formula & theory & energy change in the hop [eV] & migration barrier [eV] \\
\hline
O jump along Si⁰→Si²⁺→O at the SiO$_2$/Si(001) interface (structure A, entry no. 12, r(Si–Si) = 2.33 Å, θ(Si–O–Si) = 138°) & HSE06 (VASP, on relaxed structures) & 4.63 & 5.35 \\
germanium atom moving along the Si⁰–Si³⁺–O pathway in model A of the interface between (111) silicon and SiO$_2$ (entry 1, with Si–Si distance 2.34 Å and Si–O–Si angle 117°) & PET-MAD (a learned potential) & 1.96 & 1.98 \\